rev-vdW-DF2 run on dissociation of adsorbed HCl into Cl and H on the mixed Al/Co-terminated (110) surface of CoAl at a precoverage of 7.7 Cl per nm², 0.91 nm² cell (remark: the saddle is mainly another motion than the bond's breaking) finished: dTS(Cl-H), breaking bond = 1.34 Å, transition-state imaginary-mode wavenumber with immobile slab atoms, sign dropped = 122 cm⁻¹, transition-state net Bader charge of the adsorbate = -0.05 e, ΔE_ZPE‡ for the forward reaction = -0.04 eV